First-principles data

Q: What does MVS give for tetragonal ordered Au₂Sb₀.₅P₀.₅Bi in I4̄?
A: The calculated band gap is 0.00 eV.

Q: What does PBEsol+SOC give for MgCd3O4 in Pmmm?
A: The D(E) averaged from about 0.2 eV below to about 0.2 eV above E_F is 0.089 states/eV per atom.

Task: estimate the r2SCAN+D3(BJ) result for monoclinic ZrTe₂S₆ in C2/m.
Answer: softest optical mode frequency at q = 0 (negative if unstable) -57.81 cm^-1

Task: estimate the vdW-DF2 result for inverse perovskite Ca₃SnO ((111)-plane biaxial strain: +1.5%, cell clamped out of plane) (remark: without LO-TO splitting).
Answer: highest phonon wavenumber at q = 0 (without LO–TO splitting) 267 cm^-1